{"formula": "hydroxylated (101) surface of α-cristobalite SiO₂, 4.9 OH nm⁻², all single silanols", "case": "reaction O-Hf(NEtMe)3* → O-HfH(NEtMe)2* + MeN=CHMe (β-hydride elimination; following O-H* + Hf(NEtMe)4 → O-Hf(NEtMe)3* + HNEtMe; the grafted Hf is bonded to one O and one OH of the surface), surface cell area 1.63 nm²", "xc": "r2SCAN+rVV10", "remark": "the saddle may be that of another motion", "R(Hf-H) in the transition-state geometry, new bond [Å]": 1.96, "transition-state interatomic distance of the C–H bond broken in the reaction [Å]": 2.24, "transition-state interatomic distance of the Hf–N bond broken in the reaction [Å]": 2.39, "ν_i(TS), lower bound [1/cm]": 107}